Computed values

When a top Ni atom (originally bonded to 5 O) carrying 1 tfac (the surface has 1 H on its O atoms; tfac = trifluoroacetylacetonate) on clean NiO(100) slab (1.38 nm² surface cell) is calculated with r²SCAN+rVV10, the q_Bader(Ni) is 1.27 e, the overall QTAIM (Bader) charge of the ligands is -0.78 e, the outward atomic displacement of Ni is 0.06 Å, the shortest Ni–surface bond length is 2.03 Å and the remaining back-bond count of the Ni atom to the surface is 5.